Crystal & Space group & System & Theory & Net moment [μB/atom] \\
\hline
Fe₃CoNi₈ & Cmmm, #65 & +1.5% biaxial strain in the (001) plane & r2SCAN+rVV10 & 1.4 \\